crystal & case & method & remark & solute segregation energy to the energetically preferred site from a substitutional site in bulk NiSi$_{2}$ (negative if bound) [eV] \\
\hline
C1 (CaF2-type) NiSi$_{2}$ with S substituted on Si sites at the Σ11 (113)[1$\bar{1}$0] symmetric tilt grain boundary & A = 0.72 nm² per solute & r2SCAN & not checked against measurements & -1.67 \\